gas-phase reaction MoCl5 + Si(OCH3)(OSiH3)3 → Mo(OSi(OSiH3)3)Cl4 + CH3Cl, second reactant: a molecular model of a methoxy group; surface modeled: silica; PW6B95-D3(BJ)//ωB97X-D3(BJ) (remark: not checked against measurements); enthalpy of reaction at 298 K: -73.6 kJ/mol
Pt2Si3 in No. 194; RPBE//rev-vdW-DF2 (remark: not checked against measurements; has imaginary modes); Gibbs free energy of formation at 200 °C (harmonic approximation): -0.518 eV/atom; Gibbs free energy of formation at 300 °C (harmonic approximation): -0.522 eV/atom; Gibbs free energy of formation at 400 °C (harmonic approximation): -0.526 eV/atom
the gas-phase oxidative addition Rh(acac) + H2O → RhH(acac)(OH), acac: acetylacetonate; transition-state theory with Eckart tunneling on PW6B95-D3(BJ)//ωB97X-D3(BJ) (remark: the same calculation in ωB97M-V missed its lab check on rates; a ground state's spin is unsure; needs a change of spin, so may be far slower; may be far slower at low pressure); log10(k∞/cm³ molecule⁻¹ s⁻¹) at 100 °C on the singlet surface: -14.3; log10(k∞/cm³ molecule⁻¹ s⁻¹) at 200 °C on the singlet surface: -14.3; log10(k∞/cm³ molecule⁻¹ s⁻¹) at 300 °C on the singlet surface: -14.2; log10(k∞/cm³ molecule⁻¹ s⁻¹) at 400 °C on the singlet surface: -14.1
clean C54 TiSi2(001) surface, S atom (bonded to 2 C, and to Ti of the surface) of intact adsorbed thiophene, at a coverage of 0.64/nm²; r2SCAN ΔSCF on r2SCAN+rVV10 geometries (remark: not checked against measurements; the thin slab distorts; the surface is metastable, as it has a lower form); core-level S 2p3/2 binding-energy shift (relative to S bonded to 2 C in gaseous thiophene, after adding the adsorbate-free surface's work function): -2.77 eV; initial-state part of the S 2p3/2 shift (relative to S bonded to 2 C in gaseous thiophene, after adding the adsorbate-free surface's work function): 0.19 eV; final-state (screening) part of the S 2p3/2 shift (relative to S bonded to 2 C in gaseous thiophene, after adding the adsorbate-free surface's work function): -2.96 eV
Σ3 (112)[1-10] symmetric tilt grain boundary in rock-salt MgO; DFT (r2SCAN) (remark: not checked against measurements); specific grain boundary energy: 2.216 J m⁻²; excess volume per unit area: 0.71 Å
dissociative electron attachment to gas-phase SiBrI2 yielding SiI2⁻ + Br; r2SCAN-D4//ωB97X-D3(BJ) (remark: not checked against measurements); thermodynamic threshold energy at 0 K: 0.65 eV
Cl on O's site in amorphous In-Ga oxide (In:Ga = 1:2), at an O site originally bonded to Ga at 1.84 Å, Ga at 1.88 Å, In at 2.17 Å, Fermi level at the conduction band minimum, against ½Cl2 and ½O2; HSE06 (relaxed in HSE06) (remark: a learned potential made the glass; not checked against measurements; one site in one model); charged-state formation energy (q = +1): 2.33 eV
gaseous Co(O)H⁺, quartet, rearranged, cation of: hydridooxocobalt; ωB97X-D3(BJ); r(Co-O): 1.712 Å; r(Co-H): 2.433 Å; bond angle ∠(H–Co–O): 18 degrees
amorphous TiO2 with 4.1 OH per nm², reaction C4H10O3P* + H2 → BuPO3H2 + H* at a full inhibitor layer of butylphosphonic acid (bound by BuPO3H2 + OH* → PC4H10O3* + H2O; 3.4 per nm²), 1.46 nm² cell, gas at 10 Pa; transition-state theory on rev-vdW-DF2//r2SCAN+rVV10 (remark: r2SCAN+rVV10 missed its lab check on layers' densities and losses; a lower path may exist; no saddle was found; one patch of a glass that a learned potential made); lg of the reactive collision probability at the surface at 250 °C: -25.7
(101) surface of α-cristobalite SiO2 with a single-silanol density of 4.9 nm⁻², ordered monolayer of the aminosilane C8H21NSi (O-H* + R-SiMe2(NMe2) → O-SiMe2R* + HNMe2, R = butyl), Γ = 2.45 molecules nm⁻², 2/cell; r2SCAN+rVV10 on rev-vdW-DF2 geometries (remark: this kind of calculation missed its lab check; such changes were mostly too negative); ΔΦ (vacuum level shift, no band bending): -0.74 eV
monoclinic hafnium oxide in No. 14, interstitial nitrogen (N_i), spin state with total moment 1 μB for defect charge 0 and 0 μB for defect charge -1; HISS (remark: this method missed its lab check); (0/-) charge transition level above the VBM: 3.23 eV; (0/-) charge transition level below the CBM: 3.34 eV
amorphous In2O3, O atom (bonded to 3 In at 2.04 to 2.10 Å) (the highest in coupling of 3 such), melt-quench model no. 1, without defects; DFT (r2SCAN) (remark: such values missed their lab check; a learned potential made the glass); ¹⁷O NMR quadrupolar coupling parameter C_Q: 4.96 MHz; electric-field-gradient (EFG) asymmetry η: 0.24
the aqueous reaction Si(CH3)3(OCH2CH3) + H2O → CH3CH2OH + Si(OH)(CH3)3, undissociated molecules at 1 mol/L in pure water, no explicit solvent; PBE0-D3(BJ)/SMD//B3LYP-D4 (remark: checked against only a few measurements); ΔrG(25 °C): -9.7 kJ/mol
beta-silicon nitride, phosphorus at the silicon position (P_Si), charge state -1, off-site P (interstitial–vacancy-like), free-carrier scattering neglected, directionally averaged; HSE06 (partly with r2SCAN force constants) + T-matrix and Boltzmann transport (remark: the same calculation in r2SCAN missed its lab check on dopants that give free carriers; the defect's scattering is probably a little low; this method makes the pure crystal's conductivity far too high); κL at room temperature with 1 × 10¹⁷ defects/cm³: 204 W/mK; lattice component of the thermal conductivity at room temperature with 1 × 10¹⁸ defects per cm³: 202 W/mK; 300 K lattice thermal conductivity at a defect density of 1E19 cm-3: 182 W/mK; lattice thermal conductivity at room temperature for a defect concentration of 1 × 10²⁰ cm⁻³: 113 W/mK; kL (300 K, defect conc. 1e21 cm⁻³): 45.7 W/mK
Ru in P63/mmc, interstitial H at the I1 stacking fault on (0001); DFT (r2SCAN) (remark: not checked against measurements); E_seg at the most favorable fault site, negative for attraction to the fault: -0.084 eV
amorphous In-Ga-Zn oxide (In:Ga:Zn = 2:1:3), O atom (bonded to 1 In and 2 Zn; to 1 In and 3 Zn without the defect; 3.40 Å from the defect) at interstitial H (charge -1; as a hydroxyl; nearest metals Zn at 2.5 Å, Zn at 2.6 Å, In at 2.7 Å, In at 2.9 Å and Zn at 2.9 Å); DFT (r2SCAN) (remark: not checked against measurements; a learned potential made the glass; it may ionize in a larger cell; metals trap two of the electrons, and in HSE06 such forms are almost never as stable as charge +1; without the cell's charged background, about 0.2 eV higher per unit of positive charge; with the core hole its sign may differ); initial-state oxygen 1s core-electron binding energy minus its mean value in the film without defects: -1.02 eV; ΔEB(O 1s, initial state) with respect to the same site in the defect-free cell: -0.01 eV
isolated neutral He–Os diatomic system, most stable electronic state found within the spin-unrestricted approach; scalar-relativistic r2SCAN (remark: spin-contaminated, so the true ground state's may differ); number of spin-up minus spin-down electrons with the atoms 1.6 Å apart: 2
a regular Al-O bond near the interface of amorphous Al2O3 on amorphous In3GaZn2O8, 2.8 Å into the amorphous Al2O3 from interface 2, total charge 0, reaction: among the atoms of Al-O + HF, a step that breaks O-Al, Al-O, Al-O and O-H and forms Al-O, Al-O and O-H; hybrid DFT (HSE06) (remark: one path at one site in one model; not checked against measurements); initial-state energy relative to the isolated neutral site and gas-phase HF: 0.11 eV; ΔEFS vs. neutral site + HF(g): -0.36 eV
gas-phase reaction Cd(OtBu)2 → Cd(OH)(OtBu) + Me2C=CH2; ωB97M(2)//PBE0-D3(BJ) (remark: not checked against measurements); reaction enthalpy at 298 K: 65.3 kJ/mol
gaseous Zr(NMe2)(OH)2, name: (dimethylamido)dihydroxozirconium; binary-encounter-Bethe (BEB) theory on Hartree-Fock orbitals with an ωB97M-V threshold (remark: not checked against measurements; Hartree-Fock's electronic state may differ from DFT's); total electron ionization cross section at 8 eV: 0.521 Å²; total electron ionization cross section at 10 eV: 1.08 Å²; total electron ionization cross section at 12 eV: 1.73 Å²; total electron ionization cross section at 15 eV: 3.12 Å²; total electron ionization cross section at 20 eV: 6.30 Å²; total electron ionization cross section at 30 eV: 11.0 Å²
amorphous InGaZnO4 with a low mass density of 5.53 g cm⁻³, O atom (bonded to 2 Ga and 1 Zn; to 1 In, 2 Ga and 1 Zn without the defect; 3.92 Å from the defect) at an O vacancy holding one H (charge -1; as H on metal; the missing O was bonded to 2 In and 1 Zn; nearest metals Zn at 1.7 Å, In at 1.7 Å, In at 2.3 Å, Zn at 3.2 Å and In at 3.3 Å); HSE06 on r2SCAN geometries (remark: such values missed their lab check; a learned potential made the glass; metals trap two of the electrons, and in HSE06 such forms are almost never as stable as charge +1; the sign means little, as η is near 1); ¹⁷O NMR quadrupolar coupling parameter C_Q: 2.72 MHz
Si(100)-(2×1), OH + H on every dimer, non-alternating (all OH on the same side of the dimer row), reaction O-H* + Hf(NEtMe)4 → O-Hf(NEtMe)3* + HNEtMe (first ligand exchange), periodic surface cell, 1.18 nm²; HSE06-D3(BJ)//r2SCAN+rVV10 (remark: r2SCAN+rVV10 missed its lab check on barriers; no saddle was found; the barrier from the intact adsorbed state is unknown); energetic span δE, max(Ej − Ei) with state j after state i, desorption included: 0.58 eV
reaction Mo((CH3)3CN)2Cl2* + BH2* → Mo((CH3)3CN)2Cl* + BH2Cl* on Mo(110); rev-vdW-DF2 (remark: this method puts whole depositions too far uphill); reaction energy relative to isolated adsorbed species, without coadsorbate interactions: 0.76 eV
bare Cu(111) slab, reaction Zr(NMe2)4 → Zr(NMe2)3* + NMe2* (Zr(NMe2)4 = tetrakis(dimethylamido)zirconium), at a gas pressure of 10 Pa, in a 0.88 nm² simulation cell; transition-state theory on optB88-vdW//r2SCAN+rVV10 (remark: r2SCAN+rVV10 missed its lab check on sticking probabilities; crowded by its periodic images; the product can fall back, so it assumes a further step that takes 1 s); log10 of the site-normalized net reaction rate in s⁻¹ at 150 °C, with competing channels neglected: -1.3; log10 of the site-normalized net reaction rate in s⁻¹ at 250 °C, with competing channels neglected: -3.7; log10 of the site-normalized net reaction rate in s⁻¹ at 350 °C, with competing channels neglected: -5.9; log10 of the site-normalized net reaction rate in s⁻¹ at 450 °C, with competing channels neglected: -7.4